Ag₂SbS₃ [Imm2] / MACE-MPA-0 (machine-learned potential) / B_0: 36 GPa
Sr₂SeF₂ [I4/mmm] / PET-MAD-S 1.6+D3(BJ) (machine-learned potential) / B_0: 55 GPa
Zn₂OS [I-42d] / MACE-MPA-0 (machine-learned potential) / B_0: 86 GPa
Ca₃AlO [Pm-3m] / AM05 / B_0: 53 GPa
HfAuCuIn [F-43m] / PET-OMat-S (machine-learned potential) / B_0: 123 GPa
Cu₃Au₂Sn [C2/m] / PBEsol / B_0: 130 GPa
Ca₃CuAg₂ [P4/mmm] / HSE06 / B_0: 33 GPa
LaScSe2 [R3m] / PET-MAD-S 1.6 (machine-learned potential) / B_0: 76 GPa
CaPd₂Zn₂ [I4/mmm] / PET-OMat-S (machine-learned potential) / B_0: 74 GPa
TiGeN₂O [Cc] / HSE06 / B_0: 101 GPa
TiMo₂ [P4/nmm] / PET-MAD-S 1.6 (machine-learned potential) / B_0: 150 GPa
SrAg₂Se₂ [I4/mmm] / SevenNet-0 (machine-learned potential) / B_0: 50 GPa
Na₂InSbI₃Br₃ [P1] / PBEsol / B_0: 14 GPa
MgAuZn₂ [I4/mmm] / PET-MAD-S 1.6 (machine-learned potential) / B_0: 80 GPa
ordered Hf₁.₅Zr₀.₅CS [P3m1] / PBEsol / B_0: 188 GPa
MgZrO₃ [R3c] / PBEsol / B_0: 158 GPa
Y₂CuAl [Fm-3m] / HISS / B_0: 68 GPa
NaSbN₂ [R-3m] / PBEsol / B_0: 110 GPa
B₃AlN₃As [Pm] / MACE-MPA-0 (machine-learned potential) (remark: doubtful: it relaxed to a cell whose proportions differ from the given one's by over 8%) / B_0: 118 GPa
ordered LiIn₀.₅Al₀.₅SSe [P1] / PBEsol / B_0: 39 GPa
Hg₂AsI₂ [P-1] / rVV10 / B_0: 19 GPa
LaAu5Zn [I-4m2] / PBEsol / B_0: 128 GPa
W₃VC₄ [P-6m2] / PBEsol / B_0: 377 GPa
Ac2SeSBr2 [P-4m2] / PBEsol / B_0: 48 GPa